Calculated properties

[r2SCAN] Na4CaPd (Cmcm): width of the hyperbolic range of photon energy = 0.00 eV, chroma C* = 11, lightness L* = 90, redness a* = -1, yellowness b* = 11, least plasma energy over polarisations = 3.88 eV
[r2SCAN] Ga4Si3O12 (I-42d): net moment = 0.0 μB per atom
[r2SCAN] (11-1) Zr2OsPtSb2 surface (P21/m): work function = 4.0 eV
[r2SCAN] AgZn2InS4 (I-42m): net moment = 0.0 μB per atom
[HSE06] Ti2PoO6 (C2/c): net moment = 0.0 μB per atom
[HSE06] sphalerite (ZnS): theoretical band gap = 3.4 eV [experiment: band gap = 3.8 eV (zincblende, direct)]
[G0W0 from r2SCAN] Ca4HfTi3Si4O20 (P-1), gap: G0W0, wavelength: 266, thickness: 500: theoretical band gap by G0W0 to which the spectrum is moved = 5.63 eV
[r2SCAN+rVV10] Li4LuMgP3 (R3m): energy of formation = -1.0 eV per atom
[HSE06] Ga4Al2P4S3 (Cmc21): theoretical band gap = 3.0 eV
[HSE06 with spin-orbit coupling where it matters, at 300 K] NbV3O10 (P-4m2): density-of-states mass of the holes in HSE06 = 2.28 mₑ
[r2SCAN] Cs11BaYZr5As12 (P1): volume = 41 Å³ per atom
[r2SCAN+rVV10] CaGe5(P2Se6)3 (P1): bulk modulus = 23 GPa
[HSEsol] Ag2Hg3Ga2S2Cl6 (P-1): theoretical band gap = 3.1 eV
[rev-vdW-DF2] CAsOF7 (Cm): net moment = 0.0 μB per atom
[r2SCAN+U] Cu2PdO4 (Imma): energy of formation = -0.7 eV per atom
[PBEsol] Cs3AgAl4O8 (P-1): energy of formation = -2.3 eV per atom
[r2SCAN] ZrNb8 (P-31m): shear modulus = 15 GPa, Young's modulus = 43 GPa
[HSE06] GePS (Pnma): theoretical least direct gap = 1.52 eV
[HSE06+D3] RuO2F2 (Cmce): energy of formation = -0.9 eV per atom
[r2SCAN] Na4NbO4 (P2/c): least plasma energy over polarisations = 0.02 eV, ratio of the second-greatest to the greatest of the three principal plasma energies = 0.96, share of sunlight that a flat surface absorbs = 69 %, transmittance of daylight through a film 10 nm thick = 93 %, plasmonic quality −ε1/ε2 at 633 nm = 0.00, reflectance at 633 nm = 6 %
[r2SCAN] chalcopyrite ZnSiP2 (I-42d): volume = 19 Å³ per atom
[Boltzmann transport at a constant relaxation time (r2SCAN's bands fitted to HSE06's, with spin-orbit coupling)] ZnInAlGeN4 (I-4), temperature: 600, bands: hse06, doping: 21: peak power factor with electrons at 600 K for 10 fs = 5.3 μW/(cm K²), peak power factor with electrons at 600 K for 10 fs along the best axis = 5.3 μW/(cm K²), ratio of the best axis's peak power factor with electrons at 600 K to the worst axis's at that doping = 1.0, Seebeck coefficient with 10²¹ holes per cm³ at 600 K from the bands alone = 171 μV/K, conductivity mass with 10²¹ holes per cm³ at 600 K = 1.44 mₑ, complexity factor with 10²¹ holes per cm³ at 600 K = 4.2
[r2SCAN] Ag2CdSiS4 (I-42m): volume = 22 Å³ per atom
[HSE06] TmBO3 (R-3c) (remark: 4f levels left out): theoretical band gap = 7.1 eV